HSE predicts that the neutral Ga vacancy (VGa) in Sc3Rh2PdGa3 (P31m) (27-atom host supercell, chemical potentials taken from the elemental phases) (remark: doubtful: it includes the strain energy of another functional's geometry) has a formation energy of 2.00 eV. LDA gives the neutral B vacancy (VB) (site 2 of 3) in rhombohedral Fe-Cl boracite (48-atom host supercell, chemical potentials taken from the elemental phases) (remark: doubtful: it includes the strain energy of another functional's geometry) a formation energy of 5.52 eV.